Formula	Space group	Case	Method	Remark	Highest zone-center phonon frequency [cm-1]
CuNiRuTa	Pmmm, orthorhombic	-	HSE06	without LO-TO splitting	262
Cu3V2	I4/mmm, tetragonal	-	GGA-PBEsol	without LO-TO splitting	277
SnNi3N	Pm-3m, cubic	+3% biaxial strain in the (111) plane	optB88-vdW	without LO-TO splitting	449
AlGa3PSb3	Cm, monoclinic	+2% biaxial strain in the (010) plane, other dimensions held	PET-OMat-S (machine-learned potential)	without LO-TO splitting	347
VPt2Ga	Fm-3m	-	GGA-PBEsol	without LO-TO splitting	201
GaZn2SrSi	I4mm, tetragonal	+2.4% uniaxial strain along [100], other dimensions held	GGA-PBEsol	without LO-TO splitting	311
Ag2HgSnS4	I-42m	+1% uniaxial strain along [001]	r²SCAN	without LO-TO splitting	335
ZnSiO3	C2/m	-	rigid-ion Morse (force field)	doubtful: it relaxed to a cell whose proportions differ from the given one's by over 8%; without LO-TO splitting	967
MgTe	R-3m	+2% uniaxial strain along [11-20], other dimensions held	r2SCAN+D3(BJ)	without LO-TO splitting	252
WZn2CdAs4	I-42m, tetragonal	-	MACE-MPA-0 (machine-learned potential)	without LO-TO splitting	243
Ni3Nb	Pm-3m, cubic	-	MACE-MPA-0 (machine-learned potential)	without LO-TO splitting	228
YIn2BiSeS3	Pm	-	PET-OMAD-S (machine-learned potential)	without LO-TO splitting	240
CdAg3	Pm-3m, cubic	on the lattice of Ag3In	HSE06	without LO-TO splitting	140
Ga2Si2O7	C2/m	-	r²SCAN	without LO-TO splitting	1234
ZnPt2ScLa	I-4m2, tetragonal	+3% biaxial strain in the (001) plane, other dimensions held	HSEsol	without LO-TO splitting	227
Ga2MgSe4	Fd-3m, cubic	on the lattice of MgSc2Se4	HSE06	without LO-TO splitting	243
Cu2GeCl6	R-3	on the lattice of Cu2SnCl6	r2SCAN+D3(BJ)	without LO-TO splitting	281
RhVNb2	P4/mmm, tetragonal	-	PET-OMAD-S (machine-learned potential)	without LO-TO splitting	270
AgAcOS	P4/nmm, tetragonal	on the lattice of AcAgOSe	GGA-PBEsol	without LO-TO splitting	424
SrRu3Ga2	P6/mmm	-	PET-OMat-S (machine-learned potential)	without LO-TO splitting	278
InScZnO4	R3m	-	GGA-PBEsol	without LO-TO splitting	626
CrNb2Ti	P4/mmm, tetragonal	on the lattice of TiV2Cr	MACE-MPA-0 (machine-learned potential)	without LO-TO splitting	325
Cd7ZnS8	P3m1	-	GGA-PBEsol	without LO-TO splitting	320
MgS2	Pa-3	-	r²SCAN	without LO-TO splitting	501
RhIrCa2N2	Pmmm, orthorhombic	-	vdW-DF	without LO-TO splitting	866
rock-salt ScSe	Fm-3m	+2% biaxial strain in the (001) plane, other dimensions held	MACE-MPA-0 (machine-learned potential)	without LO-TO splitting	192
Ag2K	Imma, orthorhombic	on the lattice of KIn2	HSE06	without LO-TO splitting	105
VHfCa2Sb4	P2/m, monoclinic	on the lattice of Ca2HfZrSb4	MACE-MPA-0 (machine-learned potential)	without LO-TO splitting	175
Mg4Mn4Si3Ge	I4mm	-	PET-OMat-S (machine-learned potential)	not the ground state; without LO-TO splitting	358
Ga6PAs4Sb	P3m1	-	PET-OMat-S (machine-learned potential)	without LO-TO splitting	329
Sn3Si5	R3m, rhombohedral	at 8 GPa	r²SCAN	without LO-TO splitting	509
AuAgNa2Te2	P-6m2, hexagonal	-	GGA-PBEsol	without LO-TO splitting	168